First-principles data

HSE06@PBE run on Al2SeS (R3m) finished: theoretical Eg (direct) = 3.239 eV
PBE0 run on Hg2SSe (P3m1) finished: theoretical Eg (direct) = 0.516 eV
DFT-r2SCAN run on AlGa5N6 (P31m) finished: theoretical Eg (direct) = 2.502 eV
DFT (LDA) run on wurtzite MgSe (P63mc) finished: theoretical Eg (direct) = 2.312 eV; vs expt.: MgSe (zincblende, F-43m): band gap 4.0 eV